Calculated properties

Task: estimate the PBEsol result for the (11-20) surface of BaSrO2 [P-6m2] (3.6 Å film).
Answer: surface energy 0.5 J/m²

Task: estimate the r²SCAN result for the Pb₂CdSnTe₄ (110) surface [P4mm, No. 99] (12.6 Å thin film).
Answer: surface energy 0.2 J/m²

Task: estimate the r²SCAN result for the indium bismuthide (112̄0) surface [P6₃mc, No. 186] (7.1 Å thin film).
Answer: surface energy 0.3 J/m²

Task: estimate the r²SCAN result for the (100) surface of Sc2S [P4/nmm] (10.8 Å film).
Answer: surface energy 1.2 J/m²

Task: estimate the r²SCAN result for the magnesium peroxide (110) surface [Pa3̄, No. 205] (5.1 Å thin film).
Answer: surface energy 2.0 J/m²

Task: estimate the r²SCAN result for the Ag₂CuSnTe₄ (100) surface [I4̄2m, No. 121] (9.2 Å thin film).
Answer: surface energy 0.5 J/m²

Task: estimate the PBEsol result for the HfAgGe₂ (101) surface [P4/nmm, No. 129] (3.6 Å thin film).
Answer: surface energy 1.5 J/m²

Q: What does LDA give for the cobalt (101̄1) surface [P6/mmm, No. 191] (9.8 Å thin film) (remark: doubtful: it includes the strain energy of another functional's geometry)?
A: The surface energy is 2.9 J/m².
Measurements on Co (Fm-3m) find a mean surface energy of 2.282 J/m² (high temperature, near melting point).

Task: estimate the SG4 result for the (010) surface of Cd4HgSe2Te3 [R3m] (4.5 Å film) (remark: doubtful: it includes the strain energy of another functional's geometry).
Answer: surface energy 0.2 J/m²

Q: What does HISS give for the GdNiAl (101̄0) surface [P6̄2m, No. 189] (5.9 Å thin film) (remark: doubtful: it includes the strain energy of another functional's geometry)?
A: The surface energy is 1.5 J/m².

Task: estimate the PET-OMat-S (machine-learned potential) result for the (11-20) surface of In4AlAs3Sb2 [R3m] (4.4 Å film).
Answer: surface energy 0.3 J/m²

Task: estimate the BLYP result for the V₃Ag₂ (110) surface [I4/mmm, No. 139] (8.5 Å thin film) (remark: doubtful: it includes the strain energy of another functional's geometry).
Answer: surface energy 1.3 J/m²